DFT results

Formula  System  Method  Remark  Result
interstitial O2 in a-InGaZnO with In:Ga:Zn = 4:1:1  -  HISS  a learned potential made the glass; not checked against measurements, and a related check on crystals missed  s.d. of the 0/-2 charge transition level (CTL) among sites beside voids 0.22 eV; s.d. of the 0/-1 charge transition level (CTL) among sites beside voids 0.25 eV; s.d. of the -1/-2 charge transition level (CTL) among sites beside voids 0.33 eV
Ta in place of one Si atom in the top plane of the Si-terminated hexagonal MoSi2(10-11) surface  -  BEEF-vdW on rescaled rev-vdW-DF2 geometries  the same calculation in rev-vdW-DF2 missed its lab check on pure metals  formation energy of substitutional Ta on the Si site (referenced to the elemental solids) 1.13 eV; energy change on moving the impurity to this site from an equivalent site 4.5 Å below the surface -0.61 eV
gaseous CoCp2  -  ωB97M-V//ωB97X-D3(BJ)  -  energy of the quartet relative to the doublet 6.2 kJ/mol
GaClF2···BCl2F product complex formed by gas-phase ligand exchange between GaF3 and BCl3  singlet  ωB97X-D3(BJ)  -  entropy relative to the separated reactants at 298 K and 1 bar -127.8 J/(mol K); Ga–Cl distance for the extra bond between the two reactants 2.57 angstrom; MBO(Ga–Cl) for the additional bond between reactants 1 and 2 0.27; Hirshfeld fragment charge (first reactant) -0.17 e